Calculations on Na4BaSb2 (R-3m, #166) with r2SCAN+rVV10 shifted to the HSE06 gap yield a refractive index at 589 nm (across c) of 4.32 and a refractive index at 589 nm (along c) of 4.39.
With DFT-r2SCAN, we obtain for Ca2In7Sn2 (C2/m, #12) a formation energy of -0.24 eV per atom.
Calculations on La2SbSe (R-3m) with r2SCAN+rVV10 (remark: metallic, and in good metals electrons carry most of the heat) yield an electronic thermal conductivity by Wiedemann Franz at 300 K (r2SCAN) of 26 W/(m K), a bulk over shear modulus of 1.81, a longitudinal sound speed of 4.23 km/s, a transverse sound speed of 2.39 km/s, a mean sound speed of 2.66 km/s, a Debye temperature of 251 K and a minimum lattice thermal conductivity of 0.50 W/(m K).
Calculations on La2RhIn6Sn2 (P4/mmm) with DFT-r2SCAN yield a resistivity times mean free path along worst axis of 28.3 ×10⁻¹⁶ Ω m².
Calculations on SrMg3In2 (C2/m) with DFT-r2SCAN yield a reflectance (450 nm) of 66 %, a reflectance (550 nm) of 61 %, a reflectance (633 nm) of 62 % and a reflectance (650 nm) of 62 %.
With DFT-r2SCAN, we obtain for CuScSnSe3 (Cmcm, #63) a field gradient Vzz (Cu) of 1.01 ×10²¹ V/m², a field gradient's asymmetry (Cu) of 0.14, a quadrupole coupling size (Cu) of 5.35 MHz, a highest NQR line (Cu) of 2.69 MHz, a field gradient Vzz (Sc) of 0.84 ×10²¹ V/m² and a field gradient's asymmetry (Sc) of 0.98.
Calculations on Pd2Pt3Cu4 (C2/m, #12) with DFT-r2SCAN yield a mean interband ε2 from 800 to 2500 nm of 59.
Calculations on La2Ir4Ge3P (P-4m2) with DFT-r2SCAN yield an electrons per atom (filled shells, La 5d) of 2.2, a band centre from the Fermi level (filled shells, La 5d) of -3.04 eV, an electrons per atom (filled shells, La 4f) of 0.2, a band centre from the Fermi level (filled shells, La 4f) of -2.06 eV, an electrons per atom (filled shells, Ir 5d) of 8.0 and a band centre from the Fermi level (filled shells, Ir 5d) of -3.10 eV.